Calculated properties

| Compound | Symmetry | Case | Functional | Remark | low-frequency dielectric constant | measured |
|---|---|---|---|---|---|---|
| rhombohedral K3RbBeP2 | R3m, No. 160 | - | r2SCAN meta-GGA | - | 7.9 | - |
| tetragonal K2HgSnSe4 | I-42m, No. 121 | - | DFT (PBEsol) | - | 11.7 | - |
| cubic Sr2CdH6 | Fm-3m, No. 225 | in the unit cell of Ba2CdH6 | DFT (PBEsol) | doubtful: two programs disagree under PBEsol | 103.7 | - |
| tetragonal Al2B3N5 | I-4m2, No. 119 | - | r²SCAN+D4 | - | 9.2 | - |
| tetragonal Sr3PtO4 | I4/mmm, No. 139 | - | DFT (PBEsol) | - | 31.5 | - |
| body-centered tetragonal ZnO | - | - | DFT (PBEsol) | doubtful | 9.8 | ZnO (P63mc): static permittivity 8.75 |
| triclinic ZnYScSSe3 | P1, No. 1 | in the unit cell of ZnScInSSe3 | r2SCAN meta-GGA | - | 8.9 | - |
| K2RbNbO4 | I-4 | - | DFT (PBEsol) | - | 5.7 | - |
| tetragonal Mg2LiGaS4 | I-42m, No. 121 | - | DFT (PBEsol) | - | 7.2 | - |
| orthorhombic LaMoN3 | Pmc21, No. 26 | - | r2SCAN meta-GGA | - | 131.2 | - |
| orthorhombic Ga4AlP4As | Imm2, No. 44 | -0.8% (010) biaxial strain | DFT (PBEsol) | doubtful | 12.5 | - |
| tetragonal CsRbBr2F2 | I4mm, No. 107 | P = 4 GPa | r2SCAN meta-GGA | - | 6.8 | - |
| zinc-blende BeSe | F-43m | +0.5% biaxial strain in the (001) plane | r2SCAN meta-GGA | - | 7.5 | - |
| orthorhombic BaCaF4 | Cmc21, No. 36 | - | r2SCAN meta-GGA | - | 9.3 | - |
| orthorhombic InAl3Sb4 | Pmm2, No. 25 | [100] axis strained uniaxially by -0.8% | r2SCAN meta-GGA | - | 12.6 | - |
| orthorhombic Cd2Zn3S3Se2 | Imm2, No. 44 | +3% (010) biaxial strain | r2SCAN meta-GGA | - | 10.0 | - |